## 2H-molybdenum(IV) telluride (space group P63/mmc), boron interstitial (B_i)
r2SCAN+rVV10 with HSE06 band edges results
remark: a lower state may be missing; a charge may not be stable
ZPL position for hole capture by a center of charge 0: 0.71 eV
reorganisation energy λ for hole capture by a centre of charge 0: 0.29 eV
average vibrational quantum for hole capture by a center of charge 0: 34 meV
lower bound on the electron–phonon coupling strength (Huang–Rhys S) for hole capture at defect charge 0: 8.7
classical barrier ΔEb for non-radiative hole capture in the 0 charge state: 0.15 eV
PL FWHM (300 K, hole capture, initial charge 0): 0.31 eV

## HfZrO4 (hafnium zirconate) (space group Cmmm), gadolinium substitutional on zirconium (Gd_Zr)
r2SCAN with HSE06 band edges + a polaron self-interaction correction results
remark: this method missed its lab check on levels
zero-phonon line for electron capture in charge state 0: 4.76 eV
relaxation energy E_rel (electron capture, initial charge 0): 1.22 eV
mean phonon energy ħω for electron capture at q = 0: 49 meV
S (Huang–Rhys, lower bound) for e⁻ capture at q = 0: 24.7
classical barrier for nonradiative electron capture in the 0 charge state: 2.55 eV
free-to-bound emission linewidth at 300 K (electron capture in charge state 0): 0.67 eV

## GeSi3 (space group P-4m2), gadolinium substitutional on silicon (Gd_Si), ordered alloy, Wyckoff position 2g with 2 Si and 2 Ge neighbors at an average distance of 2.38 Å
r2SCAN with HSE06 band edges results
remark: this method missed its lab check on levels
ZPL position for hole capture by a center of charge -1: 0.55 eV

## 2H-tungsten(IV) sulfide, phosphorus substitutional on tungsten (P_W)
r2SCAN+rVV10 with HSE06 band edges results
remark: this method missed its lab check on levels
zero-phonon line for electron capture in charge state 0: 1.18 eV
relaxation energy E_rel (electron capture, initial charge 0): 0.02 eV
free-to-bound emission linewidth at 300 K (electron capture in charge state 0): 0.08 eV

## B3 aluminium arsenide, barium substitutional on aluminum (Ba_Al)
HSE06 results
remark: not checked against measurements
ZPL position for hole capture by a center of charge -1: 1.16 eV
reorganisation energy λ for hole capture by a centre of charge -1: 0.27 eV
average vibrational quantum for hole capture by a center of charge -1: 27 meV
lower bound on the electron–phonon coupling strength (Huang–Rhys S) for hole capture at defect charge -1: 10.0
classical barrier ΔEb for non-radiative hole capture in the -1 charge state: 0.72 eV
luminescence peak if a centre of charge -1 captures a hole radiatively: 0.89 eV

## ZrO2 (zirconium oxide) (space group Pca21), palladium substitutional on zirconium (Pd_Zr)
DD-RSH-CAM results
zero-phonon line for electron capture in charge state -1: 3.66 eV
relaxation energy E_rel (electron capture, initial charge -1): 1.49 eV
mean phonon energy ħω for electron capture at q = -1: 73 meV
S (Huang–Rhys, lower bound) for e⁻ capture at q = -1: 20.5
classical barrier for nonradiative electron capture in the -1 charge state: 0.79 eV
peak emission energy Eem for electron capture at charge -1 (if radiative): 2.17 eV

## B-niobia, fluorine substitutional on oxygen (F_O), 8f site, 2-fold Nb coordination, ⟨d⟩ = 1.94 Å
r2SCAN with HSE06 band edges + a polaron self-interaction correction results
remark: this method missed its lab check on levels
ZPL position for hole capture by a center of charge 0: 3.60 eV
reorganisation energy λ for hole capture by a centre of charge 0: 0.57 eV
average vibrational quantum for hole capture by a center of charge 0: 86 meV
lower bound on the electron–phonon coupling strength (Huang–Rhys S) for hole capture at defect charge 0: 6.6
classical barrier ΔEb for non-radiative hole capture in the 0 charge state: 4.02 eV
PL FWHM (300 K, hole capture, initial charge 0): 0.54 eV

## w-aluminium nitride, manganese interstitial (Mn_i)
r2SCAN with HSE06 band edges results
remark: a lower state may be missing
zero-phonon line for electron capture in charge state +2: 2.99 eV
relaxation energy E_rel (electron capture, initial charge +2): 0.58 eV
mean phonon energy ħω for electron capture at q = +2: 88 meV
S (Huang–Rhys, lower bound) for e⁻ capture at q = +2: 6.6
classical barrier for nonradiative electron capture in the +2 charge state: 2.49 eV
free-to-bound emission linewidth at 300 K (electron capture in charge state +2): 0.55 eV

## α-aluminium oxide, titanium interstitial (Ti_i)
DD-RSH-CAM results
remark: a lower state may be missing; the guest may have taken a host atom's site; this method missed its lab check on levels
zero-phonon line for electron capture in charge state +4: 6.30 eV
relaxation energy E_rel (electron capture, initial charge +4): 1.48 eV
mean phonon energy ħω for electron capture at q = +4: 95 meV
S (Huang–Rhys, lower bound) for e⁻ capture at q = +4: 15.6
classical barrier for nonradiative electron capture in the +4 charge state: 3.92 eV
peak emission energy Eem for electron capture at charge +4 (if radiative): 4.82 eV

## rock-salt magnesium monoxide, platinum interstitial (Pt_i)
DD-RSH-CAM results
remark: a lower state may be missing; a charge may not be stable; this method missed its lab check on levels
zero-phonon line for electron capture in charge state +1: 4.44 eV
relaxation energy E_rel (electron capture, initial charge +1): 1.58 eV
mean phonon energy ħω for electron capture at q = +1: 67 meV
S (Huang–Rhys, lower bound) for e⁻ capture at q = +1: 23.7
classical barrier for nonradiative electron capture in the +1 charge state: 1.30 eV
peak emission energy Eem for electron capture at charge +1 (if radiative): 2.87 eV

## diamond cubic elemental silicon (space group Fd-3m), substitutional gold (Au_Si)
HSE06 results
ZPL position for hole capture by a center of charge -1: 0.71 eV

## zinc-blende cadmium(II) sulfide, titanium interstitial (Ti_i)
r2SCAN with HSE06 band edges results
remark: a lower state may be missing; an unsure finite-size correction
ZPL position for hole capture by a center of charge +2: 1.17 eV
reorganisation energy λ for hole capture by a centre of charge +2: 0.65 eV
average vibrational quantum for hole capture by a center of charge +2: 33 meV
lower bound on the electron–phonon coupling strength (Huang–Rhys S) for hole capture at defect charge +2: 19.8
classical barrier ΔEb for non-radiative hole capture in the +2 charge state: 0.10 eV
PL FWHM (300 K, hole capture, initial charge +2): 0.46 eV

## 3C-carborundum (space group F-43m), rhenium substitutional on carbon (Re_C)
HSE06 results
zero-phonon line for electron capture in charge state +2: 1.50 eV
relaxation energy E_rel (electron capture, initial charge +2): 0.30 eV
mean phonon energy ħω for electron capture at q = +2: 74 meV
S (Huang–Rhys, lower bound) for e⁻ capture at q = +2: 4.1
classical barrier for nonradiative electron capture in the +2 charge state: 1.19 eV
peak emission energy Eem for electron capture at charge +2 (if radiative): 1.20 eV

## Si2ON2 (disilicon dinitride oxide) (space group Cmc21), molybdenum interstitial (Mo_i)
DD-RSH-CAM results
remark: a lower state may be missing; this method missed its lab check on levels
zero-phonon line for electron capture in charge state +2: 4.59 eV
relaxation energy E_rel (electron capture, initial charge +2): 1.58 eV
mean phonon energy ħω for electron capture at q = +2: 65 meV
classical barrier for nonradiative electron capture in the +2 charge state: 1.42 eV
peak emission energy Eem for electron capture at charge +2 (if radiative): 3.00 eV
free-to-bound emission linewidth at 300 K (electron capture in charge state +2): 0.82 eV

## rutile (titanium(IV) oxide), potassium interstitial (K_i)
HSE06 results
remark: a lower state may be missing; this method missed its lab check on levels
ZPL position for hole capture by a center of charge 0: 3.15 eV
reorganisation energy λ for hole capture by a centre of charge 0: 0.87 eV
average vibrational quantum for hole capture by a center of charge 0: 80 meV
lower bound on the electron–phonon coupling strength (Huang–Rhys S) for hole capture at defect charge 0: 10.9
classical barrier ΔEb for non-radiative hole capture in the 0 charge state: 1.48 eV
luminescence peak if a centre of charge 0 captures a hole radiatively: 2.27 eV

## β-moly disilicide (space group P6222), iodine substitutional on silicon (I_Si)
HSE06 results
remark: an unsure finite-size correction; a charge may not be stable; this method missed its lab check on levels
ZPL position for hole capture by a center of charge +2: 0.30 eV
reorganisation energy λ for hole capture by a centre of charge +2: 0.11 eV
luminescence peak if a centre of charge +2 captures a hole radiatively: 0.19 eV
PL FWHM (300 K, hole capture, initial charge +2): 0.18 eV